DFT results

compound & space group & case & theory & remark & result \\
\hline
Co & Fm-3m & adsorbed atomic Cl on the (111) surface, unreconstructed, with the B step (close-packed, with a triangular microfacet), on the vicinal (332) surface with terraces 11.3 Å wide, one Cl per 7.3 Å of step, with Cl at the step, in an fcc hollow, bonded to 2 Co of the step's edge and 1 Co of the terrace & r2SCAN+rVV10 on rescaled PBEsol geometries & not checked against measurements & E − E(most stable terrace site) -0.20 eV \\
RuAl & No. 221 & atomic Cl_ads on the (110) face, Cl at the step of the unreconstructed (5 4 -1) vicinal (step line [1-11], 10.9 Å terraces, 10.3 Å of step per Cl), neighbours 1 edge Al and 1 edge Ru & r2SCAN+rVV10 on rescaled PBEsol geometries & not checked against measurements; run without spin, though a magnetic state may lie lower & E − E_terrace,min, lowest of 2 distinct values -0.30 eV; E − E_terrace,min, upper of 2 distinct values -0.25 eV \\
NiAl & No. 221 & atomic O_ads on the (110) face, (5 4 -1) stepped surface, unreconstructed, step direction [1-11], terrace width 10.5 Å, one O every 9.9 Å along the step, O at the step bonding to 1 edge Al, 1 Al at the step base and 1 edge Ni & PBEsol & not checked against measurements & E − E(most stable terrace site) -0.28 eV \\